Q: What does r²SCAN+rVV10 give for the reaction O-H* + MoCl5 → O-MoCl4* + HCl at a full inhibitor layer of (3-aminopropyl)triethoxysilane (bound by APTES + H* → SiC7H18NO2* + C2H6O; 1.4 per nm²), less one molecule per cell, on amorphous SiO2 with 4.1 OH per nm² (1.45 nm² cell) (remark: not checked against measurements; an unconfirmed saddle; one patch of a glass that a learned potential made; the slab has a lower form)?
A: The transition-state energy referenced to the reactants at infinite separation is -0.37 eV, the transition-state energy relative to the adsorbed state is 1.11 eV and the change in transition-state energy on inhibition, inhibited minus uninhibited, most favourable site on each surface is 0.04 eV.

Task: estimate the harmonic transition-state theory on rev-vdW-DF2 result for the dissociation of Mo(CO)6* into Mo(CO)5* and CO* on the Mo(110) surface precovered with CO at 9.1 nm⁻² (periodic surface cell of 1.75 square nanometres) (remark: this method missed its lab check on clean surfaces' barriers; may be too fast, as any rise to the separated fragments isn't counted).
Answer: 200 °C forward rate constant, log10(k/s⁻¹) 5.5, 300 °C forward rate constant, log10(k/s⁻¹) 6.9, 400 °C forward rate constant, log10(k/s⁻¹) 7.9 and log10 of the reactive sticking coefficient at 300 °C, neglecting site blocking by the layer 0.0

Task: estimate the r²SCAN+rVV10 result for MeSO3H adsorbed on β-Si3N4(0001) with 6.0 NH2 and 6.0 NH per nm² (coverage 0.67 per nm², intact) (remark: at best metastable, as a reacted form is lower in r2SCAN+rVV10).
Answer: shortest nonbonded O···H distance between adsorbate O and surface H 2.39 angstrom and largest change in S–O bond distance upon adsorption 0.011 angstrom

Q: What does optB88-vdW//rev-vdW-DF2 give for the surface reaction Mo(NH2)Br3(ads) → Mo(HBr)(NH)Br2(ads) on Mo/N-terminated β-Mo2N(001) (remark: the same calculation in rev-vdW-DF2 missed its lab check)?
A: The activation barrier relative to the adsorbed reactant is 2.92 eV.

Q: What does rev-vdW-DF2 give for the band of the rock of NH2 bonded to Si (4 modes per cell) at the reacting site before the step N-H* + HfCl4 → N-HfCl3* + HCl on Si(100)-(2×1) surface made up of H–Si–Si–NH2 dimers with all NH2 groups on one side of the row (slab model with a cell area of 1.2 nm²) (remark: not checked against measurements)?
A: The infrared intensity I⊥ (per cell, field perpendicular to the surface plane) is 0.4 km/mol.

Q: What does PBE0-D3(BJ)//ωB97X-D3(BJ) give for gaseous pyrazole?
A: The vertical ionization energy is 9.44 eV and the AIE is 9.17 eV.

Q: What does GGA-PBEsol give for He_i migration in zinc blende carborundum (path: the lowest for long-range travel, charge 0) (remark: not checked against measurements)?
A: The migration energy ΔEm is 1.49 eV, the migration volume ΔVm = ∂Em/∂P is 1.8 Å³, the slope of migration energy vs. tensile biaxial strain in the (001) plane is -32 meV/%, the minimum strain derivative of the migration barrier over orientations, uniaxial stress along [110] (tensile strain positive) is -56 meV/% and the maximum strain derivative of the migration barrier over orientations, uniaxial stress along [110] (tensile strain positive) is 22 meV/%.

Task: estimate the harmonic transition-state theory on optB88-vdW//rev-vdW-DF2 result for the reaction Ru(acac)3* + H* → Ru(acac)2* + Hacac* on Ru(10-11) (Hacac: acetylacetone (enol), acac: acetylacetonate) (remark: the same calculation in rev-vdW-DF2 missed its lab check on barriers; close to its periodic image, so may depend on the cell's size; the saddle is only one stage's, and another may be higher; the barrier may be far too high, as the path may not begin at the reactant's lowest pose; DFT didn't follow the whole path).
Answer: log10(kf/s⁻¹) at 200 °C, per site at unit coverages -4.7, log10(kf/s⁻¹) at 300 °C, per site at unit coverages -1.4, log10(kf/s⁻¹) at 400 °C, per site at unit coverages 0.8 and common logarithm of the rate constant of the back reaction in s⁻¹ per site, at 300 °C and unit coverages 0.7